Calculated properties

Sc₃PdSn₃ (space group C2/m) was studied in r²SCAN, where its states at Fermi level with spin-orbit coupling equals 0.46 per eV per atom.
Within r²SCAN, VCrPt₂ (space group P4/mmm) is found to have a states at Fermi level with spin-orbit coupling of 0.70 per eV per atom and a cohesive energy with spin-orbit coupling of 5.14 eV/atom.
Ba₂Mg₄SnGe₃ (space group P4̄m2) was studied in r²SCAN, where its states at Fermi level with spin-orbit coupling equals 0.19 per eV per atom.
Within r2SCAN+rVV10, K₂InTe₂ (space group Cmc2₁) is found to have a states at Fermi level with spin-orbit coupling of 0.11 per eV per atom.
Within r²SCAN, Ni₁₄SnSb (space group P4/mmm) is found to have a states at Fermi level with spin-orbit coupling of 0.97 per eV per atom.
Zr6Rh5Au (space group Immm) was studied in r²SCAN, where its states at Fermi level with spin-orbit coupling equals 0.90 per eV per atom.
Within r2SCAN+rVV10, Cs₃Tl₂MgBr₉ (space group P3̄m1) is found to have a states at Fermi level with spin-orbit coupling of 0.04 per eV per atom.
Sc6AgAu5 (space group Cmmm) was studied in r²SCAN, where its states at Fermi level with spin-orbit coupling equals 0.67 per eV per atom.